DFT results

We ran r²SCAN on Sc6As5Se (space group R3m) and found that its G-modulus is 61 GPa and its elastic modulus is 149 GPa. We ran r2SCAN+rVV10 on monoclinic Bi2Cr5O18 (bismuth chromium oxide) (space group C2, No. 5) and found that its net spin moment is 0.00 μ_B/atom. When monoclinic Ba24Sb7(BO3)8F (space group Cm, No. 8) is calculated with HSEsol, the net spin moment is 0.00 μ_B/atom. We ran r2SCAN+rVV10 on cubic Au3VTe4 (gold vanadium telluride) (space group P-43m, No. 215) and found that its ΔEf is -0.14 eV atom⁻¹. When rhombohedral LuAg3Sb2S6 (space group R3, No. 146) is calculated with HSE, the calculated E_gap is 1.96 eV. When the (0001) surface of LuCl2 (space group P63/mmc) is calculated with r2SCAN+D4, the surface energy σ is 0.08 J/m2. When the (001) surface of Ni2Sn (space group P4/nmm) is calculated with the study of adsorption in HSE06+D4 (starting from r2SCAN's structures), the H* adsorption energy ΔE_ads (hybrid DFT, HSE06+D4) is 0.09 eV, the HSE06-D4 adsorption energy of CO is -1.42 eV and the difference in adsorption energies (H minus CO) at the HSE06-D4 level is 1.51 eV. We ran r2SCAN+rVV10 on tetragonal Cs5Ga2Al3Te10 (cesium gallium aluminum telluride) (space group I4/mcm, No. 140) and found that its ΔEf is -0.93 eV atom⁻¹. When orthorhombic Sr3Ca3RhPd2 intermetallic (space group Pnma, No. 62) is calculated with r²SCAN, the bulk elastic modulus is 36 GPa. We ran r2SCAN+rVV10 on the (021) face of orthorhombic Ag13Cu4Te3I15 (space group Pmm2, No. 25) and found that its surface energy σ is 0.22 J/m2. When triclinic Na9Ir8O24 (sodium iridium oxide) (space group P-1, No. 2) is calculated with r²SCAN (remark: the magnetic order is undecided), the net spin moment is 0.12 μ_B/atom. When cubic VFeOsAl intermetallic (space group F-43m, No. 216) is calculated with r2SCANh, the ΔEf is -0.39 eV atom⁻¹. We ran RPBE on monoclinic KNaCaLu4O8 (space group P21/m, No. 11) (compare: mixture) and found that its GGA-RPBE atomic volume is 16.47 Å³ per atom and its RPBE enthalpy of formation ΔHf at 0 K is -2.847 eV atom⁻¹. We ran r²SCAN on triclinic Cs2K2Ge3Ta2SiO15 (space group P1, No. 1) and found that its ΔEf is -2.42 eV atom⁻¹. When Mg3HfTa6O20 (space group Cmm2) is calculated with HSE, the calculated E_gap is 4.57 eV. When monoclinic Li4Ca3Si2N6 (space group C2/m, No. 12) is calculated with an estimate of Ce³⁺'s light (r2SCAN+U ΔSCF and a learned potential's force constants, scaled to measurement), the estimated Eem (Ce³⁺, 5d→4f) is 1.45 eV. When monoclinic Nd2YMgO5Cl (space group P21/c, No. 14) is calculated with r2SCAN+rVV10, the density is 5.88 g/cm3 and the energy relative to competing phases is 69 meV per atom. We ran r²SCAN on the (100) surface of BaHgSe2 (space group Pca21) and found that its surface energy σ is 0.33 J/m2. When Hg3W4S8 (space group R3m) is calculated with r²SCAN, the volume is 22.9 Å³ per atom. We ran HSE on Ba3LaCu4OSe4F3 (space group P-1) and found that its calculated E_gap is 2.53 eV. When SrPbO3 (perovskite, Pnma) is measured, the density is 7.828 g/cm³ (from unit-cell volume). When rhombohedral SrPbO3 (strontium metaplumbate) (space group R-3c, No. 167) is calculated with r²SCAN, the density is 7.68 g/cm3, the energy relative to competing phases is 25 meV per atom and the energy of cohesion is 4.54 eV atom⁻¹. When the (0001) face of trigonal Ti3Nb2N6 (titanium niobium nitride) (space group P-3m1, No. 164) is calculated with PET-MAD, on structures that it relaxed and DFT didn't (remark: on (0001), O nearest to Nb, H to N), the energy barrier for H2O(ads) dissociation from a machine learning force field (MLFF), with structures optimised by the same model is 0.02 eV. When rhombohedral CaSi(BO3)2 (space group R-3, No. 148) is calculated with r²SCAN, the volume is 9.4 Å³ per atom. When a H interstitial defect (H_i) in orthorhombic ordered Ge0.75Si0.25O2 (space group Cmmm, No. 65) is calculated with derived from HSE06, and from a hydrogen-like model (on r2SCAN's band mass), and from the study of a defect (r2SCAN, against HSE06's band edges), the H⁺ formation energy at the hydrogen donor level is 3.07 eV.